r²SCAN gives PdSi2P3 (Imm2) a volume per atom of 18.3 Å³/atom.
r²SCAN gives Sc2HfSi3O11 (Pn-3) a volume per atom of 9.0 Å³/atom.
r²SCAN+rVV10 predicts that YAgTa₂Te₆ (P1̄, triclinic) has a volume per atom of 28.4 Å³/atom.
r²SCAN predicts that Mg₃TaO₅ (P3, trigonal) has a volume per atom of 10.3 Å³/atom.